Computed values

* Al4 Ga1 La3 O12 in Cm: r2SCAN (remark: doubtful: the cell and its end members may not have kept one structure) LaAlO3–GaAlO3 mixing energy (P21/m endmembers as reference) 42.32 meV/atom
* Al2 Ga1 La1 O6 in P-1: WC (remark: doubtful: it includes the strain energy of another functional's geometry) LaAlO3–GaAlO3 mixing energy (P21/m endmembers as reference) 19.77 meV/atom